Calculated properties

Within rev-vdW-DF2, Ge<sub>2</sub>SiC (P-6m2, hexagonal) (under 1.5 GPa pressure) is found to have a wavenumber of the lowest-lying optical phonon at the Brillouin zone centre (negative if imaginary) of -208.2 1/cm. InY<sub>4</sub>N<sub>5</sub> (R-3m, rhombohedral) was studied in PET-OMat-S (machine-learned potential), where its wavenumber of the lowest-lying optical phonon at the Brillouin zone centre (negative if imaginary) equals 75.54 1/cm. Within DFT-PBEsol, NiRu (P4/mmm, tetragonal) (+4.5% [001]/[100] shear strain) is found to have a wavenumber of the lowest-lying optical phonon at the Brillouin zone centre (negative if imaginary) of 166.7 1/cm. PbGe<sub>2</sub>C<sub>3</sub> (P3m1, trigonal) (lattice fixed to that of PbSi<sub>2</sub>C<sub>3</sub>) was studied in PET-OMat-S (machine-learned potential), where its wavenumber of the lowest-lying optical phonon at the Brillouin zone centre (negative if imaginary) equals 74.43 1/cm. HfSSe (P3m1, trigonal) (+3% [1-100]/[11-20] shear strain) was studied in DFT (LDA), where its wavenumber of the lowest-lying optical phonon at the Brillouin zone centre (negative if imaginary) equals 107.5 1/cm. Within MACE-MPA-0 (machine-learned potential), Zn<sub>2</sub>Nb (Fd-3m, cubic) is found to have a wavenumber of the lowest-lying optical phonon at the Brillouin zone centre (negative if imaginary) of 104.0 1/cm. L10 PtPd (P4/mmm) (-0.75% biaxial strain in the (001) plane) was studied in PET-OMat-S (machine-learned potential), where its wavenumber of the lowest-lying optical phonon at the Brillouin zone centre (negative if imaginary) equals 134.2 1/cm. W<sub>2</sub>Ni (Fm-3m, cubic) was studied in MACE-MPA-0 (machine-learned potential), where its wavenumber of the lowest-lying optical phonon at the Brillouin zone centre (negative if imaginary) equals 82.50 1/cm. Al<sub>3</sub>MgB<sub>8</sub> (Pmmm, orthorhombic) (biaxially strained by +1.2% in the (001) plane) was studied in PET-MAD-S 1.6 (machine-learned potential), where its wavenumber of the lowest-lying optical phonon at the Brillouin zone centre (negative if imaginary) equals 218.8 1/cm. Au<sub>2</sub>RbBr<sub>3</sub> (Cmcm, orthorhombic) was studied in PET-OMAD-S (machine-learned potential), where its wavenumber of the lowest-lying optical phonon at the Brillouin zone centre (negative if imaginary) equals -45.80 1/cm. ZrLi<sub>2</sub>TeO<sub>6</sub> (R3, rhombohedral) (+1.6% (0001) biaxial strain, out-of-plane dimension fixed) was studied in DFT-PBE, where its wavenumber of the lowest-lying optical phonon at the Brillouin zone centre (negative if imaginary) equals 131.3 1/cm, its mean high-frequency relative permittivity equals 4.397, its orientationally averaged refractive index in the long-wavelength limit equals 2.097 and its birefringence Δn (n<sub>e</sub> − n<sub>o</sub>) equals 0.047. Au2Se3 (Fdd2) was studied in DFT-PBE, where its wavenumber of the lowest-lying optical phonon at the Brillouin zone centre (negative if imaginary) equals 46.45 1/cm. Zr<sub>5</sub>CN<sub>4</sub> (R-3m, rhombohedral) was studied in PET-OMat-S (machine-learned potential), where its wavenumber of the lowest-lying optical phonon at the Brillouin zone centre (negative if imaginary) equals 97.96 1/cm. LiICl2 (R-3m) was studied in DFT (LDA) (remark: doubtful), where its wavenumber of the lowest-lying optical phonon at the Brillouin zone centre (negative if imaginary) equals -158.9 1/cm. Zn7HgSe6Te2 (Amm2) was studied in PET-OMAD-S (machine-learned potential), where its wavenumber of the lowest-lying optical phonon at the Brillouin zone centre (negative if imaginary) equals 25.40 1/cm. K3RbCr2O8 (P-3m1) was studied in DFT-PBE (remark: doubtful), where its wavenumber of the lowest-lying optical phonon at the Brillouin zone centre (negative if imaginary) equals -60.77 1/cm. L12 Al<sub>3</sub>Sc (Pm-3m, cubic) (biaxially strained by +0.75% in the (001) plane) was studied in DFT-PBE, where its wavenumber of the lowest-lying optical phonon at the Brillouin zone centre (negative if imaginary) equals 224.3 1/cm. ordered CdS<sub>0.5</sub>Se<sub>0.5</sub> (P3m1, trigonal) was studied in DFT-PBE, where its wavenumber of the lowest-lying optical phonon at the Brillouin zone centre (negative if imaginary) equals 35.00 1/cm. Within DFT-r2SCAN, CdZnTe2 (P-4m2) (+2.4% biaxial strain in the (110) plane) is found to have a wavenumber of the lowest-lying optical phonon at the Brillouin zone centre (negative if imaginary) of 44.98 1/cm. Within GFN1-xTB (tight binding), ordered Sn<sub>0.25</sub>Si<sub>0.75</sub> (P3m1, trigonal) (lattice fixed to that of GeSi<sub>3</sub>) is found to have a wavenumber of the lowest-lying optical phonon at the Brillouin zone centre (negative if imaginary) of 18.54 1/cm. Fe2Co2PtAu3 (P4mm) was studied in EAM (force field), where its wavenumber of the lowest-lying optical phonon at the Brillouin zone centre (negative if imaginary) equals 81.19 1/cm. Within PET-OMAD-S+D3(BJ) (machine-learned potential), Cd<sub>2</sub>AsCl (P3m1, trigonal) (+2.4% (0001) biaxial strain, out-of-plane dimension fixed) is found to have a wavenumber of the lowest-lying optical phonon at the Brillouin zone centre (negative if imaginary) of 23.33 1/cm. SnSi2Ge3 (Imm2) (+2.4% biaxial strain in the (001) plane) was studied in DFT-PBEsol, where its wavenumber of the lowest-lying optical phonon at the Brillouin zone centre (negative if imaginary) equals 66.35 1/cm. L10 CoPt (P4/mmm) was studied in MACE-MPA-0 (machine-learned potential), where its wavenumber of the lowest-lying optical phonon at the Brillouin zone centre (negative if imaginary) equals 146.9 1/cm.